DFT results

RPBE predicts that the PtRu<sub>2</sub>Ho<sub>3</sub>(10-12) surface (P-3m1) has an adsorption energy of N by RPBE of -1.44 eV.

RPBE gives the Ir<sub>2</sub>GdP(10-10) surface (P6<sub>2</sub>22) an adsorption energy of N by RPBE of -0.18 eV, an adsorption energy of O by RPBE of -0.83 eV and an adsorption energy of N less that of O by RPBE of 0.65 eV.

RPBE gives the (0001) surface of ReRh2Ir (P3m1) an adsorption energy of N by RPBE of 0.01 eV, an adsorption energy of O by RPBE of 0.57 eV and an adsorption energy of N less that of O by RPBE of -0.56 eV.

RPBE predicts that the Ir<sub>2</sub>ErSi<sub>2</sub>(001) surface (I4/mmm) has an adsorption energy of N by RPBE of -1.20 eV, an adsorption energy of O by RPBE of -1.68 eV and an adsorption energy of N less that of O by RPBE of 0.48 eV.

RPBE gives the Ir<sub>2</sub>RhNi(111) surface (P4/nmm) an adsorption energy of N by RPBE of -0.18 eV, an adsorption energy of O by RPBE of 0.10 eV and an adsorption energy of N less that of O by RPBE of -0.29 eV.

RPBE gives the Ir<sub>2</sub>Rh<sub>3</sub>CoP<sub>3</sub>(001) surface (P4/nmm) an adsorption energy of N by RPBE of 0.15 eV.

RPBE gives the Al<sub>4</sub>La<sub>3</sub>BaGe<sub>2</sub>(001) surface (Amm2) an adsorption energy of N by RPBE of -0.33 eV.

RPBE gives the (010) surface of YRhAl2 (Cmcm) an adsorption energy of N by RPBE of -1.39 eV.

RPBE gives the Al<sub>2</sub>NiY(010) surface (Cmcm) an adsorption energy of N by RPBE of -1.49 eV.

RPBE gives the AuIr<sub>3</sub>Rh<sub>6</sub>(001) surface (P4/mmm) an adsorption energy of N by RPBE of 0.12 eV, an adsorption energy of O by RPBE of 0.74 eV and an adsorption energy of N less that of O by RPBE of -0.61 eV.

RPBE gives the TcMoP(210) surface (Pnma) an adsorption energy of N by RPBE of -1.19 eV.

RPBE gives the (010) surface of W3B2 (Cmmm) an adsorption energy of N by RPBE of -0.95 eV, an adsorption energy of O by RPBE of -0.32 eV and an adsorption energy of N less that of O by RPBE of -0.63 eV.

RPBE gives the RuHfP(11-21) surface (P-62m) an adsorption energy of N by RPBE of -1.31 eV.

RPBE gives the NiEuC<sub>2</sub>(111) surface (Amm2) an adsorption energy of N by RPBE of -0.40 eV.

RPBE predicts that the TcW<sub>4</sub>P<sub>5</sub>(100) surface (C2) has an adsorption energy of N by RPBE of -0.01 eV.

RPBE predicts that the CoCeC<sub>2</sub>(111) surface (Amm2) has an adsorption energy of N by RPBE of -1.48 eV.

RPBE predicts that the CoThC<sub>2</sub>(111) surface (Amm2) has an adsorption energy of N by RPBE of -1.80 eV.

RPBE gives the IrOsThP<sub>2</sub>(001) surface (P4/nmm) an adsorption energy of N by RPBE of 0.49 eV, an adsorption energy of O by RPBE of 0.12 eV and an adsorption energy of N less that of O by RPBE of 0.37 eV.

RPBE predicts that the Rh<sub>3</sub>La(0001) surface (R-3m) has an adsorption energy of N by RPBE of -0.34 eV.

RPBE predicts that the SnCoSc(101) surface (Pnma) has an adsorption energy of N by RPBE of -0.80 eV.